Simulation summary

compound, symmetry, system, theory, remark, result
ZrO2 in the tetragonal P42/nmc phase, -, "clamped to the polar phase's (011) plane at -3% biaxial strain, in its own lowest orientation", HSE06 on r²SCAN+rVV10 geometries, not checked against measurements, "energy of the highest filled state with respect to the polar Pca2_1 film's, with the anions as the alignment reference -0.23 eV; anion-aligned conduction band edge, with the polar Pca21 film's conduction band edge as zero -0.12 eV"
bixbyite scandium oxide, -, "beryllium dopant on a scandium site, on the 24d site with 6 O neighbours at a mean 2.12 Å", r²SCAN with HSE06 band edges + a polaron self-interaction correction, a charge may not be stable; such peaks were too low in GaN; this method missed its lab check on levels, vertical emission energy for radiative electron capture by the 0 state 3.16 eV
Ge-Ge bond oxidation of Ge(OH)3-GeH3 (germanium cluster model) by H2O2 with HF in aqueous solution, -, "3 further explicit waters, etchant at 1 mol/L, its parts already together, multistep oxidation", ωB97M-V/SMD//B3LYP-D4, "this method missed its lab check; the change with temperature is unreliable; B3LYP-D4 and ωB97M-V disagree, so the saddle may be misplaced; ωB97M-V's barriers for Ge and SiGe are far above those from measured etch rates", Gibbs free energy barrier at 80 °C (largest rise from the reactants or any preceding minimum) 135.8 kJ mol⁻¹; lg(k/s⁻¹) per bond from Eyring theory at 80 °C and c(preassociated etchant) = 1 mol/L -7.2
HCOOH* → HCO* + OH* on rhodium(111) with a preadsorbed acac layer of 1.3 acac per nm², -, "1.57 nm² cell, acac: acetylacetonate", RPBE//rev-vdW-DF2, "the barrier may be too high, as the path starts above the reactants' lowest state; any barrier to entering the layer is left out", "transition-state level on the energy profile, with the gas-phase reactant as zero 0.76 eV"
adsorbate-free monoclinic HfO2(-111), -, "one impact of a neutral 25 eV N atom, incident along the normal, on a line that passes 0.80 Å from O 1.2 Å below the top and 1.59 Å from Hf 1.2 Å below the top, slab at 0 K, at the moment of the greatest force on the projectile", r²SCAN molecular dynamics, "one trajectory, not a mean", "total force on the impinging particle 37.6 eV/Å; distance between the projectile and the nearest O atom 1.03 Å; depth of the projectile relative to the highest host atom (positive below, negative above) 0.66 Å"
cubic Ga3AlP4, P-43m, "tantalum at an interstitial site, an ordered alloy", DFT-HSE06, "a lower state may be missing; spin-orbit coupling matters here, and is left out; less sure for a partly filled d or f shell; this method missed its lab check", (2+/+) double donor level above the valence band 1.04 eV; (2+/+) double donor level below the conduction band 1.25 eV; (+/0) donor level above the valence band 1.54 eV; (+/0) donor level below the conduction band 0.75 eV; (0/−) acceptor level above the valence band 2.05 eV; (0/−) acceptor level below the conduction band 0.23 eV
wurtzite AlN co-doped with Ti on 2.08% of cation sites and C on 2.08% of anion sites, -, "stress-free, one quasi-random Al47TiCN47 cell, lowest unconstrained path found for polarization reversal in 48 formula units", r²SCAN+rVV10, -, average volume per cation in the transition-state structure 21.26 Å³; axial ratio c/a of the saddle-point configuration 1.609; computed band-gap energy (at the transition state) 3.83 eV
α-quartz silica, P3_221, "complex of a zirconium dopant on a silicon site and sodium at an interstitial site, charge 0, spin 1/2, about C1 symmetry, nucleus: O with 2 Si at 1.62 to 1.63 Å, 3.32 Å from the atom with the most spin", DFT-HSE06, this charge is never the stable one, smallest-magnitude principal value of the ¹⁷O hyperfine tensor -8.65 MHz; ¹⁷O principal hyperfine coupling constant (middle by magnitude) -8.81 MHz; oxygen-17 hyperfine interaction tensor eigenvalue farthest from zero -12.8 MHz; core spin-polarisation contribution to A_iso(¹⁷O) 0.77 MHz
the reaction Hf(cyclo[C(CH2)CHCHCHCH])(MeCp)* → Hf(MeCp)* + cyclo[C(CH2)CHCHCHCH]* on Si-terminated HfSi(210) (axes b < c < a), -, -, optB88-vdW//rev-vdW-DF2, "this method puts whole depositions too far uphill; an adsorbate's ring lies on the surface, and has nearly left its metal", reaction energy at infinite separation of the adsorbed species 0.39 eV
cubic Al2Sc, Fd-3m, "free-standing (111) slab, 1.09 nm thick,, 9 atomic layers, both faces Al-terminated and cut 1.64 Å above the next Sc layer, 300 K, current along [10-1]", PBEsol on rescaled r²SCAN geometries, not checked against measurements, ballistic-limit G/W (chemical potential shift Δμ = -0.2 eV) 8.56 G₀/nm; ballistic-limit G/W (chemical potential shift Δμ = -0.1 eV) 7.73 G₀/nm; ballistic-limit G/W (chemical potential shift Δμ = +0.1 eV) 6.51 G₀/nm; ballistic-limit G/W (chemical potential shift Δμ = +0.2 eV) 4.94 G₀/nm
outward diffusion of F at the Al-terminated γ-TiAl(110) surface, -, "indices of the four-atom cell, the most weakly bound atom of an adsorbed layer of 10.2 F atoms/nm² (7 per cell), with the others left on the surface, from its most stable site 2.15 to 5 Å deep to that up to 2.15 Å deep", rev-vdW-DF2, "not checked against measurements; a whole plane shifted sideways, so it may depend on the slab's size; not the effective barrier, as the route passes a lower minimum that would trap the atom", "energy of the saddle point relative to the starting site, without zero-point energy 0.33 eV"
"EtSH adsorbed on diamond(111), with one H on each top C atom", -, "coverage 1.14 per nm², intact", rev-vdW-DF2//r²SCAN+rVV10, not checked against measurements, ΔE_ads (negative means binding) -0.27 eV
CaTiO3-based perovskite alloy with 1 Bi on the Ca sublattice and 1 Sc on the Ti sublattice per 8 formula units, -, "one quasi-random cell, stress-free, space group P1, pseudocubic axes a ≤ b ≤ c", PBEsol on r²SCAN+rVV10 geometries, not checked against measurements, site-averaged aa component of the Ca Born effective charge tensor 2.47 e; average Ca Born charge Z* parallel to b 2.52 e; ⟨Z*_cc⟩ of Ca 2.48 e; site-averaged aa component of the Bi Born effective charge tensor 4.62 e; average Bi Born charge Z* parallel to b 4.35 e; ⟨Z*_cc⟩ of Bi 5.02 e
CH3C(CH2)NC(CH2)NC(CH3)CH3* → CH3C(CH2)NC(CH2)NC(CH2)CH3* + H* on Al/Cu-terminated η2-CuAl(001) (axes b < c < a), -, -, harmonic transition-state theory on optB88-vdW//rev-vdW-DF2, the same calculation in rev-vdW-DF2 missed its lab check on barriers, "decadic logarithm of the forward rate coefficient in s⁻¹ at 200 °C 3.9; decadic logarithm of the forward rate coefficient in s⁻¹ at 300 °C 5.6; decadic logarithm of the forward rate coefficient in s⁻¹ at 400 °C 6.9; 300 °C reverse rate constant per site at unit coverages, log10(k/s⁻¹) 4.2"
reduced-density amorphous InGaZnO4 (ρ = 4.75 g cm⁻³), -, "In atom (bonded to 5 O; 3.78 Å from the defect) at interstitial H (charge -1; as a hydroxyl; nearest metals In at 2.5 Å, Zn at 2.7 Å, Zn at 2.7 Å, In at 3.6 Å and Ga at 3.6 Å)", LAK on r²SCAN geometries, "such values missed their lab check, which had only other elements; a learned potential made the glass; metals trap two of the electrons, and in HSE06 such forms are almost never as stable as charge +1; the sign means little, as η is near 1", C_Q (e²qQ/h) of ¹¹⁵In -259 MHz
amorphous In-Zn oxide (In:Zn = 1:1), -, "Zn atom (bonded to 5 O; to 4 O without the defect; 3.83 Å from the defect) at an O vacancy with one H 2.2 Å away (charge -1; as H on metal; the missing O was bonded to 2 In and 1 Zn; the metals nearest to the vacant site are Zn at 1.7 Å, In at 1.7 Å, In at 1.9 Å, Zn at 3.1 Å and Zn at 3.5 Å)", HSE06 on r²SCAN geometries, "such values missed their lab check; a learned potential made the glass; it may ionize in a larger cell; metals trap two of the electrons, and in HSE06 such forms are almost never as stable as charge +1", nuclear quadrupole coupling constant C_Q of ⁶⁷Zn -40.0 MHz
reaction [TaO(OH)4(H2O)]⁻(aq) + C2H4O3(aq) ⇌ [Ta(C2H2O3)(OH)4]⁻(aq) + 2 H2O, -, "ligand, in any protonation state: glycolate", PBE0-D3(BJ)/SMD//B3LYP-D4 with no outer waters, "not checked against measurements, and ωB97M-V/SMD's mean absolute error on binding constants is 9.3 log units", base-10 logarithm of the equilibrium constant at 25 °C 11.9
reaction TaI5* → TaI4* + I* on Al-terminated Al3Ta(110) precovered with 3.6 CH3CH(CH2)CH3 per nm², -, 1.4 nm² cell, harmonic transition-state theory on rev-vdW-DF2, "this method missed its lab check on clean surfaces' barriers; the layer rearranges into a higher form than its reference, and a lower one may exist; any barrier to entering the layer is left out; may be too fast, as any rise to the separated fragments isn't counted", "log10 of the reactive sticking probability at 300 °C, assuming no blocking by the layer -1.1"
bare β-Si3N4(0001), -, "C atom (in C5H5; bonded to H and 2 C, and to Si of the surface) of reacted MgCp2 (split into C5H5Mg (on N and Si) and C5H5 (on Si)), coverage 0.67 per nm²", r²SCAN ΔSCF on r²SCAN+rVV10 geometries, "its lab check passed, but had no case like this; the surface is metastable, as it has a lower form; other products may be lower", "C 1s core-level binding energy (CLBE, from the surface's pre-adsorption vacuum level, aligned to one measured peak) 289.50 eV"
"F at the Ir/β-Si3N4 coincidence phase boundary, (111) plane of Ir against (0001) plane of β-Si3N4", -, "one solute atom per 1.60 nm², matched at 25:3 surface cells, rotated by 30°, Si3N4 strained by 3.2% and 3.2%", DFT-r2SCAN, "this method missed its lab check; an idealized interface, with no sites tried inside the Si3N4; the fracture surfaces are metastable; may not be fully relaxed", "Rice-Wang ΔW_sep per solute, solute retained on the cleaved Ir surface (< 0 embrittling) 0.22 eV; change in ideal work of separation per area, solute remaining on the Ir surface 0.02 J/m2"
a-Al2O3 with F (reconstructed), -, "one impact of a neutral 25 eV H atom, incident along the normal, on a line that passes 1.32 Å from F 0.7 Å above the top and 1.45 Å from Al 0.5 Å below the top, slab at 0 K", r²SCAN molecular dynamics, "not checked against measurements; one trajectory, not a mean; a learned potential made the glass", "final translational energy E_f of scattered H 21.78 eV; scattered H energy normalized to its incident energy 87.1 %; θ_f (scattered H, from normal) 55 °; change in flight direction of the H projectile on reflection 125 °"
hexagonal MoP (molybdenum phosphide), P-6m2, cadmium hopping between interstitial positions, DFT-r2SCAN, not checked against measurements, "activation energy for migration within the (001) plane 1.12 eV; migration barrier in all three dimensions 2.17 eV; highest saddle-point energy along the Cd diffusion path relative to bulk Cd 9.22 eV; ΔE (true interstitial − most stable form, on a host atom's site) 0.85 eV; interstitial migration energy E_m along a path that never takes a substitutional site 1.32 eV"
unmodified aluminum (111), -, "ordered monolayer of the carboxylic acid C9H18O2 (R-COOH → RCOO* + ½ H2, R = octyl), 4.84 molecules per nm², 1 per cell", r²SCAN+rVV10 on rev-vdW-DF2 geometries, not checked against measurements; a thicker slab binds a little more weakly, energy change per molecule on reaction of the gas with the uncoated surface (negative if energy is released) -2.35 eV
surface reaction Si2Cl6(a) → 2 SiCl3(a) on Si-terminated TaSi2 (10-12) precovered with 15.7 F per square nanometre, -, 1.53 nm² cell, rev-vdW-DF2, "the layer has a lower arrangement that the search missed; the barrier may be far too high, as the path may not begin at the reactant's lowest pose; the surface itself rearranges; counts from the reactant's rearranged layer; the top may be too high, as its layer is in a higher form than the reactant's; the search may have missed a lower arrangement of the layer; may include a further rebuilding of the surface; further bonds break past the saddle", "d_TS(Si–Si) of the breaking bond 3.03 Å; imaginary frequency of the transition state (magnitude, rigid slab) 82 cm-1; Bader charge on the adsorbate in the transition state (net) -0.41 e; ΔE_ZPE‡ for the forward reaction -0.05 eV"